First-principles data

| compound | symmetry | case | functional | remark | result |
|---|---|---|---|---|---|
| MoO2(acac)2 adsorbed on Mo(321) precovered with 5.4 CO per nm² | - | 1.67 nm² cell, acac: acetylacetonate | rev-vdW-DF2 | this method missed its lab check on clean surfaces; an adsorbed state may be short-lived | adsorption energy penalty vs. the clean surface (positive = weaker binding) 2.22 eV |
| unsupported 6-cation-layer (001) slab cleaved from ferroelectric o-ZrO2 (Pca21) | - | polar axis: c, cell: 1x2 (53 Å²), adsorbates: OH⁻ (positive face) and H⁺ (negative face), pairs per cell: 1 | PBEsol on r²SCAN+rVV10 geometries | not checked against measurements; includes the effect of the field from its faces' net charge; rough, as the bare film leaves this phase | H2O adsorption energy per pair of charges placed on the faces, relative to the clean slab (negative if exothermic) -0.115 eV |
| the second transition state in the aqueous cleavage of the Ge-O bond of Ge(OH)3-OGe(OH)3 (a cluster model of GeO2) by F⁻ | - | no further explicit waters, etchant at 1 mol/L, associative path; at this point: Ge-O breaks | B3LYP-D4/C-PCM | the vibrations don't confirm a saddle | distance between the central Ge and the leaving O 2.900 Å; absolute value of the imaginary frequency 29 cm-1 |
| α-quartz SiO2(0001) with 9.7 geminal silanols per nm², then OH replaced by Cl at 6.3 per nm² | - | recoil ejection of SiCl2 from the surface, center-of-mass impulse on SiCl2 along the outward normal, with its Si atom 3.86 Å below the highest atom and 2 Si-O bonds to the substrate, cell area 1.44 nm², T = 0 K | HSE06 on r²SCAN geometries | not checked against measurements | frozen-fragment dissociation energy for loss of neutral SiCl2 9.93 eV |
| SiHMe3 adsorbed on bare β-Si3N4(0001) | - | coverage 0.67 per nm², intact | r²SCAN+rVV10 | the surface is metastable, as it has a lower form; at best metastable, as a reacted form is lower in r2SCAN+rVV10 | net Bader charge of the adsorbate 0.04 e; E_vac(after adsorption) − E_vac(before adsorption) -0.92 eV |
| interstitial O at the coincidence interface of IrAl(110) with O-terminated α-quartz SiO2(0001) | - | 1 solute per 1.27 nm², 10:6 surface unit cell match, twist angle 0°, SiO2 strain 1.4% and -0.6% | RPBE | not checked against measurements; an idealized interface, with no sites tried inside the SiO2; the partner has distorted; may depend strongly on the coverage | E_seg at the most stable site, relative to a bulk IrAl interstitial site (negative = bound) -3.54 eV |
| HZO | Pc, #7 | nitrogen-tungsten pair (N_O–W_Hf), polar orthorhombic phase, Hf and Zr in alternate (001) planes, charge +3, on the O site with 2 Hf at 2.04 to 2.13 Å and 1 Zr at 2.17 Å, atom: W with 1 N at 1.86 Å and 6 O at 1.90 to 2.22 Å, part of the defect | PBEsol ΔSCF on r²SCAN geometries | such values missed their lab check, which had only other elements | ΔEB(W 4f) relative to W_Hf (q = +2) -0.59 eV |
| interfacial Hf in the Mo(110)/Ta-TaN(0001) coincidence interface (Ta-terminated TaN, WC structure type) | - | 1 solute per 1.05 nm², 15:14 surface unit cell match, twist angle 0.4°, TaN strain 1.4% and -0.7% | r2SCAN | not checked against measurements; an idealized interface, with no sites tried inside the TaN | E_seg at the most favorable segregation site, relative to a substitutional site in bulk Mo (negative if bound) 0.09 eV |
| ZrSiO4 | I41/amd | Al on Si's site next to N on O's site, charge +3, spin 1/2, about C1 symmetry, nucleus: O with 1 Si at 1.63 Å and 2 Zr at 2.12 to 2.34 Å, 2.86 Å from the atom with the most spin | PBEsol on HSE06 geometries | - | isotropic ¹⁷O hyperfine constant A_iso -4.33 MHz; ¹⁷O anisotropic HFCC A_aniso (A∥ = A_iso + 2A_aniso) -2.05 MHz; e²qQ/h for ¹⁷O -2.68 MHz; N↑ − N↓ in the atom's Voronoi cell 0.013 electrons |
| B3 aluminum arsenide | - | titanium-vacancy pair (Ti_Al–V_Al), lowest-energy state along the hop path | HSE06 | not checked against measurements | relaxation volume in charge state -2 with the Fermi level at the valence band maximum -7.2 Å^3; relaxation volume ΔV_rel of the -2 charge state, Fermi energy at the conduction band edge -0.3 Å^3 |
| initially bare rutile TiO2(110), after replacing 5.2 O per nm² by 2 Br each | - | 1.15 nm² cell | RPBE//r²SCAN+rVV10 | a rebuilt layer, which a real surface needn't reach; sensitive to the slab's thickness | vacuum potential energy step change from the unmodified surface, relative to the deep-slab potential 0.95 eV |
| amorphous SiO2 capped with amorphous Hf0.5Zr0.5O2 | - | Si atom (bonded to 1 H at 1.43 Å and 3 O at 1.60 to 1.64 Å; bonded to the added H; 3.0 Å into the amorphous SiO2 from the interface) at interstitial H (charge -1; 2.5 Å into the amorphous SiO2 from the interface) in a stack | PBEsol ΔSCF on HSE06 geometries | atoms' shifts narrowly missed their lab check; one small model of the interface; the frozen core made Si's shifts 12% too large in test molecules | screening contribution to the Si 2p binding-energy shift with respect to the average inside the a-SiO2 without the defect -0.17 eV |